Formula & Symmetry & Theory & Result \\
\hline
rhombohedral Na3Tl5I8 & R-3m, no. 166 & r2SCAN+rVV10 & energy above hull 25 meV/atom; cohesive energy 2.65 eV/atom; density 5.64 g/cm³; formation energy with spin-orbit coupling -0.922 eV/atom \\
orthorhombic La2MgIr2Al & Ibam, no. 72 & r²SCAN & energy of formation -0.7 eV/atom \\